First-principles data

Cd2Hg2Zn4P4Br3Cl in Fmm2 by LDA (remark: doubtful: it includes the strain energy of another functional's geometry) => mixing enthalpy with respect to Pmm2 CdHgZn2P2Br2 and Pmm2 CdHgZn2P2Cl2 -0.058 meV atom⁻¹